Calculated properties

## tantalum phosphide [P-6m2]
PBE results
lattice constant a: 3.321 Å
cell length c: 3.335 Å
density ρ: 11.05 g/cm^3
mean nearest-neighbour (NN) spacing: 2.541 Å
minimum first-shell distance around P: 2.541 Å
longest P bond length in the first coordination shell: 2.541 Å
observed: TaP (NbAs type, I41md): density = 10.9 g/cm³

## GaS, sheet, +6% uniaxial strain in its plane, at right angles to a shortest lattice vector
PBEsol results
remark: without LO-TO splitting
highest-frequency Γ mode without LO–TO splitting: 345 cm-1